{"formula": "Hg3SSe2", "sg": "P3m1", "xc": "r2SCAN", "volumetric mass density [g/cm^3]": 7.719, "mean nearest-neighbour distance [Å]": 2.629, "a-axis length [Å]": 4.310, "c-axis length [Å]": 21.18, "avg. NN distance at the Hg site (4 neighbors) [Å]": 2.643}